Formula & Space group & System & Theory & Remark & Result & experiment \\
\hline
TbPt2In & P63/mmc & (10-10) surface, 3.9 Å film & PBEsol & - & surface energy 1.74 J/m² & - \\
Al$_2$HfSc$_9$ & P4/mmm & point defect Sc$_{\mathrm{Al}}^{×}$, 24-atom cell & vdW-DF-C09 & - & density of states within about 0.4 eV of the Fermi level 1.400 states/eV per atom & - \\
VNiO$_4$ & Imma & point defect Mo$_{\mathrm{V}}$, 1 in 6 & PBEsol & doubtful & substitution energy 0.74 eV & - \\
Na$_4$Ba$_4$Se$_3$SF$_4$ & I4mm & - & r²SCAN & - & formation energy -2.65 eV per atom & - \\
ReLi$_5$O$_6$ & C2/m & point defect Pb$_{\mathrm{Li}}$ (site 1 of 3), 1 in 20 & r²SCAN & - & lattice constant a 5.165 Å; lattice constant b 8.785 Å; lattice constant c 5.118 Å; change in volume per atom 7.537 % & - \\
LaZrTe3 & C2/m & (110) surface, 7.8 Å film & HSE12s & - & calculated smallest direct gap 0.430 eV & - \\
Ni$_2$SrSi$_2$ & I4/mmm & (101) face, 7.5 Å film & r²SCAN & - & mean distance to the nearest neighbour 2.365 Å; distance between the film's outermost nuclei 6.163 Å; shortest distance between two atoms 2.186 Å & - \\
Co$_3$Yb & R-3m & - & PBEsol & - & spin polarisation near the Fermi level -60.85 %; largest spin moment on one atom 1.559 μB & - \\
Au$_2$Sr$_2$PAs & P-6m2 & (11-20) face, 6.6 Å film & r2SCAN+SOC & - & electron affinity 3.87 eV & - \\
SrPt4B & P6/mmm & neutral Pt vacancy (6-fold site), 36-atom cell, from the pure elements & BLYP & doubtful: it includes the strain energy of another functional's geometry & formation energy 0.15 eV & - \\
cubic Gd$_2$O$_3$ & - & - & B3LYP & - & calculated widest gap near the Fermi level 5.486 eV; calculated gap between filled and empty levels 5.486 eV; largest spin moment on one atom 6.916 μB & band gap = 5.4 eV (cubic) \\
In6AsSb5 & C2 & Se substituting for As, 1 in 4 & r²SCAN & - & lattice constant a 6.499 Å; lattice constant b 19.49 Å; lattice constant c 6.502 Å; mean distance from the doped site to its 4 nearest neighbours 2.808 Å; change in volume per atom 0.693 % & - \\